Simulation summary

r²SCAN+rVV10 gives a Cl atom (bonded to Mo) of intact adsorbed MoO2Cl2 on amorphous HfO₂ surface at a coverage of 6.7 OH per nm² (0.84 nm⁻² coverage) (remark: one small patch, and a learned potential made the glass) a d(Cl–Mo) of 2.30 Å and a height z (z = 0 at the top heavy atom of the adsorbate-free surface) of 2.2 Å. r²SCAN+rVV10 gives a Cl atom (in ClMoO2; bonded to Mo, and to Co of the surface) of reacted MoO2Cl2 (split into ClMoO2 (on Co) and Cl (on Co)) on pristine Co(0001) (1.19 nm⁻² coverage) (remark: other products may be lower) a d(Cl–Mo) of 2.33 Å, a d(Cl–Co_surf) of 2.50 Å and a height z (z = 0 at the top heavy atom of the adsorbate-free surface) of 2.6 Å. r²SCAN+rVV10 gives a Cl atom (in Cl3Mo; bonded to Mo, and to 2 Ru of the surface) of the adsorbed product of the step MoCl4* → MoCl3* + Cl* (earlier: MoCl5 dissociates at its bond to Cl) on pristine Ru(0001) (0.99 nm⁻² coverage) (remark: the product may have lower forms) a d(Cl–Mo) of 2.58 Å, a shortest Cl(adsorbate)–Ru(surface) bond length of 2.46 Å, a longest adsorbate–surface Cl–Ru bond of 2.72 Å and a height z (z = 0 at the top heavy atom of the adsorbate-free surface) of 2.3 Å. r²SCAN+rVV10 gives a Cl atom (in Cl2Mo; bonded to Mo, and to Mo of the surface) of the adsorbed product of the step MoCl3* → MoCl2* + Cl* (earlier: MoCl5 dissociates at its bond to Cl, then the fragment gives Cl to the face) on bare Mo(110) (coverage 0.89 per nm²) (remark: the product may have lower forms) a d(Cl–Mo) of 2.40 Å, a d(Cl–Mo_surf) of 2.57 Å and a height z (z = 0 at the top heavy atom of the adsorbate-free surface) of 2.6 Å. r²SCAN+rVV10 predicts that a Cl atom (in ClMoO2; bonded to Mo) of reacted MoO2Cl2 (split into ClMoO2 (on Cu) and Cl (on Cu)) on pristine Cu(100) (0.99 nm⁻² coverage) (remark: other products may be lower) has a d(Cl–Mo) of 2.26 Å and a height z (z = 0 at the top heavy atom of the adsorbate-free surface) of 3.7 Å. r²SCAN+rVV10 gives a Cl atom (in Cl2HMoO2; bonded to Mo; accepting an H bond from O; one of 2 alike) of reacted MoO2Cl2 (split into Cl2MoO (on Ge and H) and O (on Ge and Si)) on Si0.5Ge0.5(100), with OH on each dimer's Si and H on its Ge, on alternate sides of the row (coverage 0.82 per nm²) (remark: one random arrangement of the alloy; other products may be lower) a d(Cl–Mo) of 2.37 Å, a H···A distance as acceptor A in O–H···A of 2.37 Å and a height z (z = 0 at the top heavy atom of the adsorbate-free surface) of 0.9 Å. r²SCAN+rVV10 predicts that a Cl atom (in CH3Cl3Mo; bonded to Mo; one of 3 alike) of the adsorbed product of the step O-MoCl4* + AlMe3 → O-MoMeCl3* + AlMe2Cl (earlier: MoCl5 binds at O-H and loses Cl as HCl) on α-cristobalite SiO2(101) with 4.9 single silanols per nm² (coverage 0.61 per nm²) (remark: the product may have lower forms) has a d(Cl–Mo) of 2.28 Å and a height z (z = 0 at the top heavy atom of the adsorbate-free surface) of 1.4 Å. r²SCAN+rVV10 predicts that a Cl atom (bonded to Mo, and to Al of the surface; one of 2 alike) of intact adsorbed MoOCl4 on bare (0001) surface of α-Al₂O₃ (0.73 nm⁻² coverage) (remark: partly dissociated, with a bond stretched by over 18%; a bond of the surface opens) has a d(Cl–Mo) of 2.85 Å, a d(Cl–Al_surf) of 2.19 Å and a height z (z = 0 at the top heavy atom of the adsorbate-free surface) of 2.9 Å.